According to GGA-PBE, a (11-20)-oriented HgCdSe2 surface in P3m1 (6.6 Å slab) has an electron affinity of 4.38 eV.

According to GGA-PBE, an ultrathin sheet of rhombohedral molybdenum disulphide (thickness of 2 layers) (remark: doubtful) has an electron affinity of 4.06 eV. Experiment gives MoS2 (P63/mmc) an electron affinity of 4 eV.

According to GGA-PBE, a (100)-oriented Hg4CdSe5 surface in I-4m2 (4.4 Å slab) has an electron affinity of 4.27 eV.

According to PBE0@PBE, an ultrathin sheet of 2H-tin(IV) sulfide (thickness of 2 layers) has an electron affinity of 4.82 eV. As measured, SnS2 (P-3m1) has an electron affinity of 4.2 eV.